Within LC-ωPBE-D3(BJ)/SMD//B3LYP-D4, the aqueous cleavage of the Zn-O bond of Zn(OH)(H2O)2-OZn(OH)(H2O)2 (a cluster model of an oxide of In, Ga, Zn or Sn, such as IGZO or ITO) by oxalic acid (3 further explicit waters, etchant at 1 mol/L, a path on which the metal first binds the new group) (remark: this method missed its lab check; no saddle was found, so a constrained structure stands in for it; includes the metal's uptake of water; the metal may hold too few waters; forms with a further bridge, which can be much lower, were left out) is found to have a ΔG‡(TS2) with respect to the separated reactants for Zn–O bond formation at 25 °C of -75.9 kJ mol⁻¹.

Within optB88-vdW//rev-vdW-DF2, the reaction SiH3Cl* → SiH2Cl* + H* on Si-terminated C54-TiSi2(111) precovered with 8.8 Br per nm² (1.36 nm² cell) (remark: the same calculation in rev-vdW-DF2 missed its lab check on clean surfaces' barriers; the surface itself rearranges; the layer rearranges into a lower form than its reference; the layer has a lower arrangement that the search missed; the barrier may be too high, as the path starts above the reactants' lowest state; counts from the reactant's rearranged layer; the top may be too high, as its layer is in a higher form than the reactant's; the search may have missed a lower arrangement of the layer; may include a further rebuilding of the surface; the layer is metastable) is found to have an activation energy from the adsorbed reactant of 2.05 eV.

substitutional P on the Ru site in amorphous Ru37Ta37N26 (sample mean, one value per site) was studied in r2SCAN (remark: not checked against measurements; a learned potential made the glass; only 2 sites gave a value; sites were chosen for an easy hop of the host's atom), where its vacancy exchange barrier with a neighboring Ru vacancy equals 1.39 eV.

The band of the antisymmetric N-C stretch of CH3 bonded to N (mixed with the rock of CH3 bonded to N; the 3rd highest in wavenumber of 3 such; 3 modes per cell) at the reacting site after the step Ti(NMe2)4 → Ti(NMe2)3* + NMe2* on bare Ir(111) (1.0 nm² cell) was studied in r2SCAN+rVV10 (remark: the product may have lower forms), where its mean bond length ⟨r⟩ of the stretching bonds equals 1.467 Å, its Cartesian force constant of the bonded pair projected onto the bond axis equals 17.7 eV/Å² and its contribution of the assigned motion to the band equals 50 %.

the splitting of surface-bound SiH2I2 into adsorbed SiH2I and one iodine adatom on the silicon-terminated (112) face of tetragonal MoSi2 precovered with 6.5 bromine atoms per square nanometer (supercell area of 1.24 nm²) was studied in RPBE//rev-vdW-DF2 (remark: the layer has a lower arrangement that the search missed; the barrier may be too high, as the path starts above the reactants' lowest state; the surface itself rearranges; the layer rearranges into a higher form than its reference, and a lower one may exist), where its ETS − E(gas-phase reactant) equals 3.54 eV.

one chlorine atom introduced into the amorphous Ta50N32O18 structure (in one cell, at the highest saddle of the easiest endless path, with nearby atoms Ta 2.30, Ta 2.33, Ta 2.45, N 2.48, N 2.62, Ta 2.65, Ta 2.90 Å away, without zero-point energy) was studied in PBEsol on rescaled r2SCAN geometries (remark: not checked against measurements; a cell of the glass isn't fully settled; the settled glass's own saddles weren't calculated, which makes the barrier unsure; an unconverged hop may be higher; for H in metallic glasses such barriers are mostly above the measured ones; a learned potential made the glass), where its permeation activation energy (per atom, referenced to gas-phase Cl2) equals 3.33 eV.

Within optB86b-vdW on r2SCAN geometries, Au migration by the vacancy mechanism in TiSi in Pnma (on Si's site, paired with a vacancy of Si, axes b < c < a) (remark: the same calculation in r2SCAN missed its lab check) is found to have an activation energy of diffusion at a fixed vacancy concentration of 2.83 eV.

Within HSE06 ΔSCF on r2SCAN+rVV10 geometries, a C atom (in C6H18N3Sn; bonded to 3 H and N; C-N 1.47 Å; one of 5 alike) of the adsorbed product of the step Sn(NMe2)4 → Sn(NMe2)3* + NMe2* on pristine monoclinic HfO2(-111) (coverage = 0.76/nm2) (remark: not checked against measurements; the product may have lower forms) is found to have a C 1s BE shift vs. C bonded to 3 H and N in Sn(NMe2)4(g) of 0.24 eV.

the reaction Ru(CH3)Cp(CO)2* → Ru(CH3)(CO)2* + (Cp)* on Ru(0001) precovered with 10.1 H per nm² (supercell area of 1.59 nm²) was studied in r2SCAN+rVV10//rev-vdW-DF2 (remark: the same calculation in rev-vdW-DF2 missed its lab check on clean surfaces' barriers; the search may have missed a lower arrangement of the layer; DFT didn't follow the whole path; the clean surface's value is doubtful; it binds differently on the clean surface), where its change in transition-state energy from the clean surface, with both energies relative to the gas equals 0.41 eV.

The reaction H2(g) + CH3* → H* + CH4(g) (exchange with a surface group; the molecule's H atom bonds to the surface group's C atom, and the rest of the molecule stays on the surface) at a surface In atom on otherwise clean InN(10-10) surface (neighbouring N site occupied by H, cell area 1.61 nm²) was studied in r2SCAN+rVV10 (remark: not checked against measurements), where its activation barrier relative to the adsorbed state equals 1.05 eV, its ETS relative to separated reactants equals 0.90 eV, its activation energy of the reverse reaction starting from the adsorbed products equals 1.15 eV and its energetic span of the reaction path, desorption included (largest rise from any state to a later one) equals 1.05 eV.

Atomic silicon adsorbed on the (110) surface of Mo (molybdenum) in Im-3m (unreconstructed stepped (5 4 -1) slab, [1-11]-oriented steps, terraces 11.5 Å wide, one Si adatom every 8.1 Å along the step, bound to 2 step-base, 1 terrace and 1 step-edge Mo atoms) was studied in PBEsol (remark: not checked against measurements), where its E − E(most stable terrace site) equals -0.81 eV.

a V_N–H complex near the Si3N4/polar GaN interface (depth 3.9 Å in the GaN, Ga-polar (0001) face against Si3N4, interface 1) was studied in r2SCAN (remark: one site in one model; a metastable level in HSE06; the same calculation in HSE06 missed its lab check), where its trap energy ET − EV for the +1/0 transition, with respect to the GaN valence band equals 1.24 eV.

The vacancy-F pair (Va_O–F_O) in hexagonal germanium oxide (charge +1, atom: F with 1 Ge at 1.74 Å, part of the defect) was studied in HSE06 ΔSCF on r2SCAN geometries (remark: such values missed their lab check, which had only other elements), where its F 1s XPS chemical shift vs. F on the O site (q = +1) equals -1.96 eV.

Within r2SCAN ΔSCF, Cr replacing Zr in monoclinic zirconium oxide in P2_1/c (charge +2, atom: Zr with 7 O at 1.98 to 2.86 Å, 4.2 Å from the defect) (remark: such values missed their lab check, which had only other elements; metastable, as the same atoms form a lower defect; the ground state's spin is unsure) is found to have a Zr 3d core-level shift relative to the perfect crystal of 0.27 eV, an initial-state contribution to the Zr 3d core-level shift relative to the perfect crystal of 0.27 eV and a screening contribution to the Zr 3d binding-energy shift with respect to the pristine crystal of 0.00 eV.

subsurface interstitial O under the Co/Si-terminated CoSi(100) surface (the most weakly bound atom of an adsorbed layer of 10.3 O atoms/nm² (8 per cell), with the others left on the surface, most stable site 2.15 to 4.3 Å deep) was studied in r2SCAN+rVV10 on rescaled rev-vdW-DF2 geometries (remark: the same calculation in rev-vdW-DF2 missed its lab check on pure metals; the slab may have a lower magnetic state; reference state: metastable, as a structure with a displaced host atom lies lower), where its energy with respect to surface-adsorbed O equals 3.10 eV.

MgZnO2 (Pmc21) with Ga on 6.25% of the Mg sites (1.3×10²¹ cm⁻³) (ordered alloy, periodic array of neutral dopants, at the undoped r2SCAN lattice, no spin-orbit coupling) was studied in TASK on r2SCAN geometries (remark: the same calculation in HSE06 missed its lab check), where its calculated shift in band-gap energy when the undoped host is given as many electrons, balanced by a uniform positive background charge equals -0.095 eV, its blue shift of the absorption edge of the undoped host at the same electron concentration in jellium equals 0.948 eV, its electron optical effective mass (undoped host, same electron concentration, jellium background) equals 0.512 m0 and its unscreened plasma energy ħω_p of the undoped host at the same electron density in jellium equals 1.89 eV.

Within PBEsol at r2SCAN's lattice, the Hf-Al pair (Hf_Y–Al_Y) in C-type yttrium(III) oxide (charge -1, C1 symmetry, local vibrational mode: the highest of 2 found about its light atoms, mainly a stretch of O-Al) (remark: its lab check passed, but had no case like this) is found to have a harmonic frequency of 695 cm^-1.

A C interstitial defect in Ni (nickel) (lowest-energy structure on the migration pathway) was studied in RPBE (remark: this method missed its lab check), where its principal value of the isotropic elastic dipole tensor, P (positive = expansive) equals 8.3 eV.

The P-B pair (P_C–B_C) in 4H-carborundum in P6_3mc (4H polytype, charge +1, spin 1/2, on the quasi-cubic site of C and the quasi-cubic site of C, about C1 symmetry, nucleus: P with 4 Si at 2.15 to 2.17 Å, part of the defect, 3.02 Å from the atom with the most spin) was studied in HSE06 (remark: the isotropic part lacks core polarization), where its ³¹P Fermi contact hyperfine constant equals 79.7 MHz and its b(³¹P) (A∥ = a + 2b) equals 38.7 MHz.

Cr replacing Al in AlN (aluminium nitride) (total magnetic moment 4 μB for q = -1 and 5 μB for q = -2) was studied in r2SCAN (remark: such energies were too low in their lab check), where its E_abs for electron photoemission to the conduction band from q = -2 (vertical) equals 1.18 eV and its vertical emission energy for radiative hole capture at charge state -2 equals 3.72 eV.

Ca single atom + V_Se(top) + V_Se(bottom), nearest pair, in free-standing 1T-PtSe2 monolayer was studied in RPBE on r2SCAN+rVV10 geometries (remark: not checked against measurements; leaving the opening costs more), where its energy barrier for passing through the monolayer from the landing site equals 1.52 eV.

Within binary-encounter-Bethe (BEB) theory on G0W0 levels//ωB97X-D3(BJ), gaseous HfCl3(SMe) (name: trichloro(methanethiolato)hafnium) (remark: not checked against measurements) is found to have a total electron impact ionisation cross-section at 10 eV of 0.00369 Å², a total electron impact ionisation cross-section at 12 eV of 0.479 Å², a total electron impact ionisation cross-section at 15 eV of 3.25 Å², a total electron impact ionisation cross-section at 20 eV of 8.48 Å², a total electron impact ionisation cross-section at 30 eV of 15.2 Å² and a total electron impact ionisation cross-section at 50 eV of 20.2 Å².

Within r2SCAN, substitutional Al on the Ni sublattice at the NiAl(110)/bcc Ta(110) coincidence interface (substituting on the most compressed Ni site, one antisite atom per 0.70 nm², matched at 2:3 surface cells, rotated by 0°, Ta strained by 0.1% and 0.1%) (remark: not checked against measurements; an idealized interface, with no sites tried inside the Ta) is found to have a segregation energy relative to a substitutional site in bulk NiAl (negative = favorable segregation) of 0.03 eV.

Within rev-vdW-DF2, the Ti5Si3(0001) slab with one Sb atom substituted at the Ti site 3.8 Å below its Si/Ti-terminated surface is found to have a signed vertical distance of Sb above the clean slab's top atoms of -3.75 Å, an off-site relaxation distance of antimony of 0.10 Å, a minimum Sb–Ti interatomic distance of 2.59 Å, a minimum Sb–Si interatomic distance of 2.74 Å, a net charge on antimony (Bader partitioning) of -0.38 e and a largest host-lattice atomic displacement u_max of 0.19 Å.